Calculated properties

Formula  Space group  Functional  Remark  Result
Bi2La4SbSe  P2/m  r2SCAN+rVV10  -  mean imaginary part of the interband dielectric function from 800 to 2500 nm 2.1
La4Ni2N  C2/m  r²SCAN  -  zz component of the Ni electric-field-gradient tensor in its principal axis system -5.95 ×10²¹ V/m²; asymmetry parameter of the electric field gradient at Ni 0.98; magnitude of the Ni quadrupole coupling constant 23.3 MHz; highest NQR transition frequency for Ni 13.4 MHz; zz component of the N electric-field-gradient tensor in its principal axis system -0.36 ×10²¹ V/m²; asymmetry parameter of the electric field gradient at N 0.71
Pt3PdLa4  Pmm2  r²SCAN  -  formation energy -1.17 eV atom⁻¹
ScInSe2  R3m  r2SCAN + spin-orbit coupling  -  spin splitting of the valence band 0.00 meV; conduction-band spin splitting Δ_c 0.00 meV; linear spin-splitting coefficient of the conduction band 0.07 eV Å
BiTaHf2  P4/mmm  r²SCAN  -  average Bader volume of Hf 17.3 Å³; average Bader volume of Ta 23.0 Å³; average Bader volume of Bi 27.8 Å³
Pd4ZrHf2Sb4  I-42m  r²SCAN  -  E_hull 0.0 meV atom⁻¹; energy of cohesion 4.87 eV atom⁻¹; D_calc 9.04 g cm⁻³; heat of formation with spin-orbit effects included -0.776 eV atom⁻¹
Co4MnSc  F-43m  r²SCAN  -  mean Bader effective charge Q_B of Sc 1.54 e; mean Bader effective charge Q_B of Mn 0.43 e; mean Bader effective charge Q_B of Co -0.49 e
C4H18N2O9P2Zn  P-1  r2SCAN+rVV10  -  mean Bader effective charge Q_B of N -1.14 e; mean Bader effective charge Q_B of H 0.30 e; mean Bader effective charge Q_B of Zn 1.41 e; mean Bader effective charge Q_B of C 0.27 e; mean Bader effective charge Q_B of P 3.87 e; mean Bader effective charge Q_B of O -1.49 e
AgCaBaF7  P21/c  r²SCAN  -  average Bader volume of Ag 12.4 Å³; average Bader volume of Ba 24.2 Å³; average Bader volume of Ca 11.7 Å³; average Bader volume of F 14.5 Å³
Ga3IrCo2Zr3  P-62m  r²SCAN  -  net magnetic moment μ 0.00 μB/atom
Gd6NiSi2S14  P3  r²SCAN  -  net magnetic moment μ 0.00 μB/atom
GaAu2La  P63/mmc  r²SCAN  -  CIELAB lightness 74; CIELAB a* (+ red, − green) 2; CIE b* 5; colour coordinate C* (CIELAB) 6
Mg3Y2Ba  P4/mmm  r²SCAN  -  width of the hyperbolic region 0.00 eV; mean imaginary part of the interband dielectric function from 800 to 2500 nm 29
ZnNi4Ti3  R-3m  r²SCAN  -  bare Drude plasma energy 3.36 eV; minimum principal-axis bare plasma energy ħω_p,min 3.13 eV; lowest volume plasmon energy E_p 14.91 eV; solar absorptivity of the opaque material 45 %; visible light transmittance of a 10 nm film 26 %; width of the hyperbolic region 0.00 eV
Sc4Ca2P3O2  I4/mmm  r²SCAN  -  NN Sc–O separation 2.12 Å; NN Ca–O separation 2.38 Å; NN Sc–P separation 2.72 Å
VCsP2S7  C2  r²SCAN  -  magnitude of the V quadrupole coupling constant 9.51 MHz; highest NQR transition frequency for V 2.03 MHz; zz component of the P electric-field-gradient tensor in its principal axis system 3.20 ×10²¹ V/m²; asymmetry parameter of the electric field gradient at P 0.31
Ho2Ge2O7  P41212  r²SCAN  4f levels left out  computed bandgap energy 4.64 eV
PtTbSi  Pnma  r²SCAN  -  bare Drude plasma energy 4.08 eV; minimum principal-axis bare plasma energy ħω_p,min 3.44 eV; lowest volume plasmon energy E_p 16.54 eV; solar absorptivity of the opaque material 49 %; visible light transmittance of a 10 nm film 35 %; width of the hyperbolic region 0.00 eV
C13H16AgBrN2  P-1  r2SCAN+rVV10  -  formation energy -0.07 eV atom⁻¹
C18H12ClN2O2Rh  P-1  r2SCAN+rVV10 shifted to the HSE06 gap  -  computed absorption threshold measured from the band-gap energy 0.02 eV; threshold energy for direct absorption of 10 per micrometer 2.72 eV; direct absorption coefficient at 589 nm 0.00 per μm; ideal solar cell efficiency η (thickness L = 0.5 μm, direct absorption) 8.4 %
ZrTe2  C2/m  r2SCAN+rVV10  -  ε′(633 nm) 0.46; imaginary permittivity ε″ at 633 nm 16
PuCoBr6  C2/m  r2SCAN+U+rVV10  -  m_e* at 4° from c 12 m_e
InRhNi2B  P4/mmm  r²SCAN  -  ω_p 4.13 eV; square root of the mean-square Fermi velocity 3.59 ×10⁵ m/s; figure of merit ρ_0λ 11.7 ×10⁻¹⁶ Ω m²; lowest plasma frequency ω_p 3.69 eV; largest principal value of ω_p 4.33 eV; resistivity scaling figure of merit ρλ for the best axis 10.9 ×10⁻¹⁶ Ω m²
Co2Pd3  R-3m  r²SCAN  -  atomic volume 13.5 A^3/atom
BaMnS2O8  C2/m  r2SCAN+U  -  density of states effective mass for electrons 0.60 m_e; effective DOS N_c (T = 300 K) 1.2e+19 cm^-3; CB1–CB2 separation within the CBM spin channel 0.42 eV; m_h 7.3 m_e; hole density-of-states effective mass 9.3 m_e; effective density of states for holes at T = 300 K 7.1e+20 cm^-3
RbAgO  I4/mmm  r²SCAN  -  C11 49.9 GPa; C12 23.6 GPa; C13 15.3 GPa; C33 54.0 GPa; C44 7.0 GPa; C66 16.1 GPa
Ta2NbRu  Fm-3m  r²SCAN  -  ω_p 5.72 eV; square root of the mean-square Fermi velocity 6.01 ×10⁵ m/s; figure of merit ρ_0λ 9.73 ×10⁻¹⁶ Ω m²
W2Ca2SrBa3O12  P1  r²SCAN  -  valence-band separation E_v1 − E_v2 0.00 eV
C8H6ClF3N2O4  P-1  r2SCAN+rVV10 shifted to the HSE06 gap  -  refractive index at 589 nm nearly normal to the bc plane 1.51; index of refraction at 589 nm along a principal axis tilted 53° from b 1.77; index of refraction at 589 nm for light polarized 25° from the c-axis 1.90
CaCr3P4O14  P21/c  r2SCAN+U shifted to the HSE06 gap  -  long-wavelength index of refraction 1.68; ion-clamped dielectric constant 2.83; refractive index at 589 nm 1.70; static electronic birefringence 0.010; optical anisotropy Δn (589 nm) 0.009; Abbe number V_d 57
Bi2Cs3I6Cl3  P-3m1  r2SCAN+rVV10  -  occupied I 5p band center relative to the valence band maximum -1.19 eV; per-atom electron population of the occupied Cl(3p) states 5.6; occupied Cl 3p band center relative to the valence band maximum -2.30 eV
ordered Zn2Ga0.5Al0.5  Pmmm  r²SCAN  -  worst-axis ρ_0λ 7.65 ×10⁻¹⁶ Ω m²